compound & case & functional & remark & r(Br_ads–Ti_surf) [Å] & vertical distance above the highest heavy atom of the adsorbate-free surface [Å] \\
\hline
bare C54-phase TiSi2(001) & Br atom (bonded to Ti of the surface; one of 2 alike) of reacted Br2 (split into 2 × Br (on Ti)), areal coverage of 0.64 per square nanometer & r2SCAN+rVV10 & the thin slab distorts; the surface is metastable, as it has a lower form; other products may be lower & 2.42 & 2.5 \\